N2H4 adsorbed on Ru(0001) precovered with 1.3 dmpd per nm², 1.59 nm² cell, dmpd: 2,4-dimethylpentadienyl by RPBE//rev-vdW-DF2 (remark: the same calculation in rev-vdW-DF2 missed its lab check on clean surfaces) → adsorption energy E_ads (negative = bound) -0.44 eV
hexagonal La2O3, zinc substituting for lanthanum, charge +2, spin 3/2, about C3v symmetry, nucleus: O with 4 La at 2.29 to 2.47 Å, 4.93 Å from the atom with the most spin, mean of 3 alike by HSE06 (remark: a lower, rearranged state exists; the ground state is unsure) → isotropic hyperfine parameter a for ¹⁷O -1.04 MHz, axial component of the ¹⁷O hyperfine tensor, (A∥ − A_iso)/2 -1.10 MHz, electric quadrupole interaction constant eQV_zz/h of O-17 -0.46 MHz, EFG asymmetry parameter η 0.80, Voronoi spin population of the atom 0.019 electrons, atomic s spin population ρ_s (PAW sphere) 0.001 electrons
the reaction CH3OH* → CH2OH* + H* on Si-terminated HfSi(210) (axes b < c < a) by RPBE//rev-vdW-DF2 (remark: not checked against measurements) → reaction energy E_rxn, non-interacting separate adsorbates 0.92 eV
glassy LaAlO3, one Kr atom, at one cell's bottleneck, in a ring of 2 Al, 2 La and 4 O atoms, centred 2.11 Å from the nearest atom of the undisturbed glass, closest contact Kr to O 2.54 Å by r²SCAN+rVV10 (remark: not checked against measurements; a learned potential made the glass; bonds of the glass change; a lower path may be missing; the energy may include a settling of the glass) → migration energy E_m (deepest site to the peak of the lowest-barrier path across the glass) 2.97 eV
interstitial Zr in amorphous Zr41Si11N48, relaxed from the largest voids, mean over sites by RPBE on r²SCAN geometries (remark: not checked against measurements; a learned potential made the glass; the glass settled further at some sites) → heat of solution relative to bulk Zr -0.37 eV
Se-doped β-Ga2O3 (C2/m, 4.17% of Ga sites substituted, 1.6×10²¹ cm⁻³), periodic array of neutral dopants, site beside 4 O, at the undoped r2SCAN lattice, site symmetry m, no spin-orbit coupling by HSE06 on r²SCAN geometries (remark: not checked against measurements; another form is close in energy, and other methods may prefer it) → change in VBM energy due to doping, with the host atom cores as reference 0.008 eV, spectral weight retained by the valence band edge 90 %, proportion of the VBM wavefunction residing on Se 0.2 %, spin splitting at the top of the valence band (E_minority − E_majority) 0.019 eV, ΔE_C on doping (host-core aligned) 0.267 eV, CBM spectral weight 85 %
reactant complex of the gas-phase oxygen transfer Ir(Me-amd)(CO) + N2O → IrO(Me-amd)(CO) + N2, singlet; Me-amd: N,N'-dimethylacetamidinate by PW6B95-D3(BJ)//ωB97X-D3(BJ) (remark: not checked against measurements; strong spin-orbit coupling is left out) → ΔH_298 with respect to the isolated reactants -122.4 kJ mol⁻¹
cubic InP (No. 216), nitrogen substituting for phosphorus paired with the phosphorus vacancy, charge 0, spin 1/2, about C1 symmetry, nucleus: P with 4 In at 2.54 to 2.64 Å, 2.64 Å from the atom with the most spin, mean of 2 alike by HSE06 (remark: this charge is never the stable one) → Voronoi spin population of the atom 0.068 electrons, atomic s spin population ρ_s (PAW sphere) 0.009 electrons, integrated p spin density inside the atomic PAW sphere 0.031 electrons, d-orbital spin population in the atom's PAW sphere 0.001 electrons
antipolar orthorhombic (Pbca) HfO2 with In on 6.25% of the cation sites and compensating vacancies on 1.56% of the O sites, clamped to the polar phase's (001) plane at +2% biaxial strain, in its own lowest orientation, one quasi-random Hf30In2O63 cell by r2SCAN (remark: not checked against measurements) → ΔE relative to the polar Pca2_1 film -17.2 meV per formula unit
pristine Cu(111), surface Cu atom (bonded to 9 Cu, and to In of the adsorbate; level with the adsorbate-free surface's top heavy atom; one of 3 alike) beside intact adsorbed InCp, coverage 1.14 per nm² by r²SCAN on r²SCAN+rVV10 geometries → ground-state partial charge on Cu from Bader analysis -0.07 e, final-state Bader charge of Cu, including the core-hole charge 0.42 e
gas-phase ligand exchange SiCl(CH3)3 + SiCl(CH3)3 → SiCl2(CH3)2 + Si(CH3)4 by CCSD(T)//ωB97X-D3(BJ) (remark: not checked against measurements) → ΔH_rxn at 298 K 13.6 kJ mol⁻¹
glassy GeSe, reaction Ge-Se + H2O → Ge-OH + H-Se of one molecule with one Ge-Se bond, at one 2.4 Å bond picked for a low product, with the attacked Ge bonded to 4 Se, and the leaving Se to 2 Ge at an angle of 94° to the bond, with the molecule beside it, before it reacts by r²SCAN+rVV10 (remark: a learned potential made the glass) → Bader charge on the attacked Ge atom 0.97 e, Bader charge on the leaving Se atom -0.50 e, AIM charge on the oxygen atom from the reactant molecule -1.29 e, Bader charge on the transferred H atom 0.62 e